Simulation summary

* β-Si$_{3}$N$_{4}$, phosphorus incorporated on the silicon sublattice paired with phosphorus incorporated on the silicon sublattice, charge -1, spin 1/2, about C1 symmetry, nucleus: Si with 4 N at 1.72 to 1.74 Å, 2.59 Å from the atom with the most spin: hybrid DFT (HSE06) (remark: this charge is never the stable one; the isotropic part lacks core polarization) principal ²⁹Si hyperfine value (smallest in size) -9.54 MHz, principal ²⁹Si hyperfine value (middle in size) -10.4 MHz, principal ²⁹Si hyperfine value (largest in size) -16.2 MHz
* 3C-SiC, boron incorporated on the carbon sublattice, 3C polytype, charge +1, spin 1, about C3v symmetry, nucleus: Si with 3 C at 1.86 to 1.88 Å and 1 B at 2.02 Å, 2.02 Å from the atom with the most spin, mean of 3 alike: hybrid DFT (HSE06) (remark: the ground state is unsure; the isotropic part lacks core polarization) principal ²⁹Si hyperfine value (smallest in size) 14.3 MHz, principal ²⁹Si hyperfine value (middle in size) 14.8 MHz, principal ²⁹Si hyperfine value (largest in size) -15.7 MHz
* diamond cubic Si in Fd-3m, Se on Si's site, charge +1, spin 1/2, about Td symmetry, nucleus: Si with 4 Si at 2.36 Å, 5.92 Å from the atom with the most spin, mean of 24 alike: hybrid DFT (HSE06) (remark: the isotropic part lacks core polarization) principal ²⁹Si hyperfine value (smallest in size) -2.47 MHz, principal ²⁹Si hyperfine value (middle in size) -2.55 MHz, principal ²⁹Si hyperfine value (largest in size) -2.77 MHz
* α-quartz SiO$_{2}$ in P3$_{2}$21, #154, native oxygen interstitial paired with a native oxygen interstitial, charge -1, spin 1/2, about C1 symmetry, nucleus: Si with 4 O at 1.59 to 1.63 Å, 3.21 Å from the atom with the most spin: hybrid DFT (HSE06) (remark: the isotropic part lacks core polarization) principal ²⁹Si hyperfine value (smallest in size) 0.47 MHz, principal ²⁹Si hyperfine value (middle in size) 0.53 MHz, principal ²⁹Si hyperfine value (largest in size) -1.08 MHz